Simulation summary

At the DFT-PBEsol level, a neutral vacancy on the Cu sublattice in intermetallic Ti₂CuAl₃ (#166) (48-atom supercell, elemental reference states) shows an energy of formation of 1.81 eV.
At the HSE12s level, NpAs₂ (neptunium diarsenide) (#129) shows a theoretical band-gap energy of 0.00 eV.
According to DFT (LDA), a (11-20) film of CsPtF6 (about 8 Å thick (on the ordered crystal's own axes)) has a work function φ of 7.94 eV.
At the hybrid DFT (HSE06) level, neutral antisite As on the Al sublattice (site 2 of 2) in GaAl₂BAs₄ (#160) (32-atom supercell, elemental reference states) (remark: doubtful: it includes the strain energy of another functional's geometry) shows an energy of formation of 2.86 eV.
At the PET-MAD-S 1.6 (machine-learned potential) level, intermetallic Zn₄CdIn₃Ga₄ (#107) shows an atomic volume of 19.2 Å³/atom.
According to MS2, neutral antisite Na on the Si sublattice in NaLiSiH₆ (#149) (72-atom supercell, elemental reference states) (remark: doubtful: it includes the strain energy of another functional's geometry) has an energy of formation of 7.30 eV.
At the DFT-PBEsol level, a W dopant on a Mn site in intermetallic MnAl₁₂ (#204) (1 in every 4 substituted) shows a substitution energy E_sub of 0.30 eV.
At the hybrid DFT (HSE06) level, a (0001)-oriented intermetallic ZrZn₃ surface (#194) (t_film = 4.3 Å) (remark: doubtful) shows an electronic density of states near the Fermi level (within about 0.2 eV) of 0.609 states/eV per atom.
According to MACE-MPA-0 (machine-learned potential), intermetallic Mo₃Cu (#223) has an isotropic Poisson ratio (VRH) of 0.349, an aggregate compressional wave velocity VP of 6.598 km s⁻¹, a transverse wave speed cT in a polycrystalline solid of 3.178 km s⁻¹ and an elastic Debye temperature θD of 429.9 K.
At the DFT (r2SCAN) level, a neutral In vacancy in Ba5InSi2 (I4/mcm) (32-atom cell, from the pure elements) shows an energy of formation of 1.37 eV.
According to DFT-PBEsol, a (110)-oriented L21 HoCu₂In surface (t_film = 4.6 Å) has a magnetization M of 0.89 Bohr magnetons per atom.
According to DFT-PBEsol, Sr₄PSe₂ (#63) has an electronic density of states near the Fermi level (within about 0.4 eV) of 0.481 states/eV per atom.